Simulation summary

| Compound | Space group | System | Functional | Remark | Surface energy [J/m²] |
|---|---|---|---|---|---|
| Ba2In2O5 | C2/m | (001) surface, 11.9 Å film | DFT-PBEsol | - | 0.98 |
| hexagonal CHf2Sb(11-20) | P63/mmc, hexagonal | t_film = 6.8 Å | BEEF-vdW | doubtful: it includes the strain energy of another functional's geometry | 1.81 |
| monoclinic AgAlCdTe3(010) | Cm, monoclinic | t_film = 4.4 Å | HISS+SOC | doubtful: it includes the strain energy of another functional's geometry | 0.23 |
| TiMoVO6 | P42nm | (100) surface, 4.7 Å film | DFT (LDA) | doubtful: it includes the strain energy of another functional's geometry | 1.38 |